crystal; case; theory; remark; result
gaseous Sn(NH2)4; name: tetraamidotin; ωB97M-V without VV10//ωB97X-D3(BJ); -; electric dipole moment 0.00 D
an isolated pair of neutral Ge and Ir atoms; lowest electronic state found, positive if the Ir end is positive; scalar-relativistic r2SCAN; -; "dipole moment at a separation of 1.4 Å -0.97 D; dipole moment at a separation of 1.5 Å -0.55 D; dipole moment at a separation of 1.6 Å -0.15 D; dipole moment at a separation of 1.8 Å -0.14 D; dipole moment at a separation of 2 Å -0.34 D"
gaseous GaBr3, the monomer of Ga2Br6; from the crystal with space group P21/c, 2 formula units per primitive cell; rev-vdW-DF2; -; "electric dipole moment 0.00 D; lowest normal-mode frequency (harmonic) 78 cm^-1"
gaseous Rh(acac)(C4H6); name: (acetylacetonato)(butadiene)rhodium; ωB97M-V without VV10//ωB97X-D3(BJ); -; electric dipole moment 0.91 D
pair of neutral Li and Fe atoms in vacuum; for the lowest state found, signed by the polarity of the iron end; scalar-relativistic r2SCAN; -; "dipole moment at a separation of 0.7 Å 2.45 D; dipole moment at a separation of 0.8 Å 2.17 D; dipole moment at a separation of 0.9 Å 1.81 D; dipole moment at a separation of 1 Å 1.39 D; dipole moment at a separation of 1.1 Å -1.72 D; dipole moment at a separation of 1.2 Å -1.68 D"
gaseous OsOCl2; name: dichlorooxoosmium; ωB97M-V without VV10//ωB97X-D3(BJ); -; electric dipole moment 0.17 D
gaseous VO(CH3)Cl2; -; ωB97X-D3(BJ); -; electric dipole moment 2.08 D
gaseous AsH2(SiH3); name: (silyl)arsine; ωB97M-V without VV10//ωB97X-D3(BJ); -; electric dipole moment 0.28 D
gaseous Ti(SiCl3)Cl3; name: trichloro(trichlorosilyl)titanium; ωB97M-V without VV10//ωB97X-D3(BJ); -; electric dipole moment 1.40 D
gaseous Cu(C7H10F6NO2)2 (C7H10F6NO2 has SMILES COCCNCC([O-])(C(F)(F)F)C(F)(F)F); from the crystal with space group P-1, 3 formula units per primitive cell; rev-vdW-DF2; -; "electric dipole moment 5.16 D; lowest normal-mode frequency (harmonic) 20 cm^-1; mean bond length ⟨d(Cu–O)⟩ 1.919 Å; mean bond length ⟨d(Cu–N)⟩ 2.019 Å"
gaseous W(NMe2)5; -; PBE0-D3(BJ); -; "molecular dipole moment 0.30 D; highest occupied molecular orbital eigenvalue, ε_HOMO -4.02 eV; theoretical HOMO-LUMO separation 2.96 eV; E_ZPE 1080.8 kJ mol⁻¹; molar entropy under standard conditions of pressure, 298 K 664 J/(mol K); harmonic ν̃ of the most intense IR band 2963 cm^-1"
gaseous CoCp(CO)2; name: dicarbonyl(cyclopentadienyl)cobalt; ωB97M-V without VV10//ωB97X-D3(BJ); -; electric dipole moment 2.07 D
gaseous W(OiPr)6; -; PBE0-D3(BJ); -; "molecular dipole moment 1.41 D; highest occupied molecular orbital eigenvalue, ε_HOMO -7.34 eV; theoretical HOMO-LUMO separation 6.05 eV; E_ZPE 1550.6 kJ mol⁻¹; molar entropy under standard conditions of pressure, 298 K 863 J/(mol K); harmonic ν̃ of the most intense IR band 1021 cm^-1"
gaseous RuH2(chd)(CO)2; chd: 1,3-cyclohexadiene; ωB97X-D3(BJ); a species has a lower, rearranged form; electric dipole moment 2.37 D
pair of neutral N and Tc atoms in vacuum; for the lowest state found, signed by the polarity of the technetium end; scalar-relativistic r2SCAN; -; "dipole moment at a separation of 0.15 Å 0.03 D; dipole moment at a separation of 0.2 Å 1.00 D; dipole moment at a separation of 0.25 Å 2.28 D; dipole moment at a separation of 0.3 Å 2.25 D; dipole moment at a separation of 0.35 Å 1.86 D; dipole moment at a separation of 0.4 Å 1.06 D"
pair of neutral Be and Kr atoms in vacuum; for the lowest state found, signed by the polarity of the krypton end; scalar-relativistic r2SCAN; -; "dipole moment at a separation of 2.4 Å 3.01 D; dipole moment at a separation of 2.6 Å 2.19 D; dipole moment at a separation of 2.8 Å 1.54 D; dipole moment at a separation of 3 Å 1.05 D; dipole moment at a separation of 3.25 Å 0.63 D; dipole moment at a separation of 3.5 Å 0.37 D"
gaseous Mg(tBu)2; -; PBE0-D3(BJ); -; "molecular dipole moment 0.01 D; highest occupied molecular orbital eigenvalue, ε_HOMO -5.45 eV; theoretical HOMO-LUMO separation 4.63 eV; E_ZPE 626.5 kJ mol⁻¹; molar entropy under standard conditions of pressure, 298 K 467 J/(mol K); harmonic ν̃ of the most intense IR band 2950 cm^-1"
gaseous AsH(iPr); name: hydrido(isopropyl)arsenic; ωB97M-V without VV10//ωB97X-D3(BJ); -; electric dipole moment 1.14 D
gaseous Nb(SiClF2)Cl4; -; ωB97X-D3(BJ); -; electric dipole moment 1.82 D
gaseous Pt(allyl)2; name: bis(allyl)platinum; ωB97M-V without VV10//ωB97X-D3(BJ); -; electric dipole moment 0.35 D
gaseous Mo(SiH3)2Br4; -; ωB97X-D3(BJ); -; electric dipole moment 0.22 D
gaseous BHEt2; -; PBE0-D3(BJ); -; "molecular dipole moment 0.53 D; highest occupied molecular orbital eigenvalue, ε_HOMO -8.21 eV; theoretical HOMO-LUMO separation 7.55 eV; E_ZPE 372.7 kJ mol⁻¹; molar entropy under standard conditions of pressure, 298 K 349 J/(mol K); harmonic ν̃ of the most intense IR band 2547 cm^-1"
gaseous W(CO)5(NH3); name: amminepentacarbonyltungsten; ωB97M-V without VV10//ωB97X-D3(BJ); -; electric dipole moment 6.66 D
pair of neutral Ti and Hg atoms in vacuum; for the lowest state found, signed by the polarity of the mercury end; scalar-relativistic r2SCAN; -; "dipole moment at a separation of 0.7 Å -3.18 D; dipole moment at a separation of 0.8 Å -2.74 D; dipole moment at a separation of 0.9 Å -2.78 D; dipole moment at a separation of 1 Å -3.18 D; dipole moment at a separation of 1.1 Å -3.74 D; dipole moment at a separation of 1.2 Å -4.33 D"